1. cubic CrRhAl2 (space group Fm-3m): DFT-r2SCAN σ_abs/V for a small spherical nanoparticle in water at λ = 400–700 nm 15 μm²/μm³, σ_abs/V for a small spherical nanoparticle in water at λ = 700–1350 nm 7.7 μm²/μm³
2. trigonal MgIr2Zn3Si2 (space group P3m1): DFT-r2SCAN σ_abs/V for a small spherical nanoparticle in water at λ = 400–700 nm 13 μm²/μm³, σ_abs/V for a small spherical nanoparticle in water at λ = 700–1350 nm 6.1 μm²/μm³
3. Nb2WSi6 (space group C222): DFT-r2SCAN σ_abs/V for a small spherical nanoparticle in water at λ = 400–700 nm 6.5 μm²/μm³, σ_abs/V for a small spherical nanoparticle in water at λ = 700–1350 nm 2.6 μm²/μm³
4. hexagonal Ta2AuC (space group P63/mmc): DFT-r2SCAN σ_abs/V for a small spherical nanoparticle in water at λ = 400–700 nm 13 μm²/μm³, σ_abs/V for a small spherical nanoparticle in water at λ = 700–1350 nm 5.7 μm²/μm³
5. monoclinic AuInAs2 (space group P2/m): DFT-r2SCAN σ_abs/V for a small spherical nanoparticle in water at λ = 400–700 nm 12 μm²/μm³, σ_abs/V for a small spherical nanoparticle in water at λ = 700–1350 nm 4.1 μm²/μm³
6. orthorhombic CaMg2Pt (space group Cmcm): DFT-r2SCAN σ_abs/V for a small spherical nanoparticle in water at λ = 400–700 nm 32 μm²/μm³, σ_abs/V for a small spherical nanoparticle in water at λ = 700–1350 nm 4.9 μm²/μm³
7. HfCuGa2 (space group Cmcm): DFT-r2SCAN σ_abs/V for a small spherical nanoparticle in water at λ = 400–700 nm 11 μm²/μm³, σ_abs/V for a small spherical nanoparticle in water at λ = 700–1350 nm 5.4 μm²/μm³
8. tetragonal TiNi2Pd (space group P4/mmm): DFT-r2SCAN σ_abs/V for a small spherical nanoparticle in water at λ = 400–700 nm 7.0 μm²/μm³, σ_abs/V for a small spherical nanoparticle in water at λ = 700–1350 nm 1.5 μm²/μm³
9. orthorhombic Y2Au3Al (space group Fmmm): DFT-r2SCAN σ_abs/V for a small spherical nanoparticle in water at λ = 400–700 nm 29 μm²/μm³, σ_abs/V for a small spherical nanoparticle in water at λ = 700–1350 nm 5.9 μm²/μm³
10. Mg6Pd10Ag (space group P-31m): DFT-r2SCAN σ_abs/V for a small spherical nanoparticle in water at λ = 400–700 nm 23 μm²/μm³, σ_abs/V for a small spherical nanoparticle in water at λ = 700–1350 nm 5.2 μm²/μm³
11. GdYbAg2 (space group Fm-3m): DFT-r2SCAN σ_abs/V for a small spherical nanoparticle in water at λ = 400–700 nm 35 μm²/μm³, σ_abs/V for a small spherical nanoparticle in water at λ = 700–1350 nm 6.1 μm²/μm³
12. orthorhombic MgPtGe (space group Pnma): DFT-r2SCAN σ_abs/V for a small spherical nanoparticle in water at λ = 400–700 nm 20 μm²/μm³, σ_abs/V for a small spherical nanoparticle in water at λ = 700–1350 nm 4.6 μm²/μm³
13. Ta5Mo (space group P2/m): DFT-r2SCAN σ_abs/V for a small spherical nanoparticle in water at λ = 400–700 nm 15 μm²/μm³, σ_abs/V for a small spherical nanoparticle in water at λ = 700–1350 nm 5.1 μm²/μm³
14. tetragonal PrZn11 (space group I41/amd): DFT-r2SCAN σ_abs/V for a small spherical nanoparticle in water at λ = 400–700 nm 7.6 μm²/μm³, σ_abs/V for a small spherical nanoparticle in water at λ = 700–1350 nm 3.2 μm²/μm³
15. tetragonal Ba4Mg3Au (space group P4/mmm): DFT-r2SCAN σ_abs/V for a small spherical nanoparticle in water at λ = 400–700 nm 30 μm²/μm³, σ_abs/V for a small spherical nanoparticle in water at λ = 700–1350 nm 12 μm²/μm³
16. tetragonal Zr2Pt2Al (space group P4/mbm): DFT-r2SCAN σ_abs/V for a small spherical nanoparticle in water at λ = 400–700 nm 14 μm²/μm³, σ_abs/V for a small spherical nanoparticle in water at λ = 700–1350 nm 4.5 μm²/μm³
17. SrAu2In2 (space group I4/mmm): DFT-r2SCAN σ_abs/V for a small spherical nanoparticle in water at λ = 400–700 nm 26 μm²/μm³, σ_abs/V for a small spherical nanoparticle in water at λ = 700–1350 nm 5.1 μm²/μm³
18. La2Pd3SnGe4 (space group P-4m2): DFT-r2SCAN σ_abs/V for a small spherical nanoparticle in water at λ = 400–700 nm 15 μm²/μm³, σ_abs/V for a small spherical nanoparticle in water at λ = 700–1350 nm 5.9 μm²/μm³
19. hexagonal TiIrGa (space group P-62m): DFT-r2SCAN σ_abs/V for a small spherical nanoparticle in water at λ = 400–700 nm 9.4 μm²/μm³, σ_abs/V for a small spherical nanoparticle in water at λ = 700–1350 nm 1.9 μm²/μm³
20. hexagonal Ti3Pt2Ga3 (space group P-62m): DFT-r2SCAN σ_abs/V for a small spherical nanoparticle in water at λ = 400–700 nm 14 μm²/μm³, σ_abs/V for a small spherical nanoparticle in water at λ = 700–1350 nm 3.9 μm²/μm³
21. PtTeS (space group P3m1): r2SCAN+rVV10 σ_abs/V for a small spherical nanoparticle in water at λ = 400–700 nm 11 μm²/μm³, σ_abs/V for a small spherical nanoparticle in water at λ = 700–1350 nm 3.6 μm²/μm³
22. orthorhombic CaZr4N5 (space group Immm): DFT-r2SCAN σ_abs/V for a small spherical nanoparticle in water at λ = 400–700 nm 43 μm²/μm³, σ_abs/V for a small spherical nanoparticle in water at λ = 700–1350 nm 3.8 μm²/μm³
23. orthorhombic Cr2MnFe (space group Pmmm): DFT-r2SCAN σ_abs/V for a small spherical nanoparticle in water at λ = 400–700 nm 7.2 μm²/μm³, σ_abs/V for a small spherical nanoparticle in water at λ = 700–1350 nm 3.6 μm²/μm³
24. Mg4TaPt5 (space group P4/mmm): DFT-r2SCAN σ_abs/V for a small spherical nanoparticle in water at λ = 400–700 nm 19 μm²/μm³, σ_abs/V for a small spherical nanoparticle in water at λ = 700–1350 nm 3.7 μm²/μm³